Simulation summary

Calculations on RbTlHgS2 (P2/c) with PET-OMAD-S (machine-learned potential) yield a formation energy of -0.53 eV atom⁻¹.

Calculations on Cd<sub>2</sub>Sn<sub>2</sub>SSe<sub>2</sub>Te (Pmm2, No. 25) with r2SCAN+SOC yield a formation energy of -0.45 eV atom⁻¹.

Calculations on Hf<sub>3</sub>AgCu<sub>2</sub> (P4/mmm, No. 123) with hybrid DFT (HSE06) yield a formation energy of 0.04 eV atom⁻¹.

With AM05, we obtain for CaAuZn<sub>2</sub>Sn (I4mm, No. 107) a formation energy of -0.39 eV atom⁻¹.

Calculations on ordered Cs<sub>0.25</sub>K<sub>0.75</sub>H (I4/mmm, No. 139) with r2SCAN+D3(BJ) yield a formation energy of -0.29 eV atom⁻¹.

With LDA+SOC, we obtain for BaSc<sub>2</sub>Mg (Fm-3m, No. 225) a formation energy of 0.31 eV atom⁻¹.

With vdW-DF3-opt1, we obtain for TePI (P3m1, No. 156) a formation energy of -0.13 eV atom⁻¹.

With N12, we obtain for ordered Cd<sub>0.8</sub>Zn<sub>0.2</sub>Te (I-4m2, No. 119) a formation energy of -0.38 eV atom⁻¹.

Calculations on Na<sub>2</sub>ZnSnS<sub>4</sub> (I-42m, No. 121) with DFT-PBEsol yield a formation energy of -0.80 eV atom⁻¹.

Calculations on Cd<sub>2</sub>Si<sub>2</sub>PSbAs<sub>2</sub> (C2, No. 5) with DFT-PBEsol yield a formation energy of -0.07 eV atom⁻¹.

Calculations on MgAu2O4 (I41/a) with PBEsol+D3 (remark: doubtful: it includes the strain energy of another functional's geometry) yield a formation energy of -1.05 eV atom⁻¹.

With mBEEF, we obtain for CdAlInS<sub>4</sub> (I-4, No. 82) a formation energy of -0.84 eV atom⁻¹.

With DFT (r2SCAN), we obtain for CaScNi2Al4 (Amm2) a formation energy of -0.56 eV atom⁻¹.

With MS-B86bl, we obtain for LaHfPt<sub>2</sub>Ge<sub>2</sub> (P-3m1, No. 164) a formation energy of -1.09 eV atom⁻¹.

Calculations on Mg<sub>2</sub>CdS<sub>2</sub>Se (Cmc2<sub>1</sub>, No. 36) with DFT-PBEsol yield a formation energy of -1.12 eV atom⁻¹.

Calculations on AgAuZnSiTe<sub>4</sub> (I-4, No. 82) with rev-vdW-DF2 yield a formation energy of -0.04 eV atom⁻¹.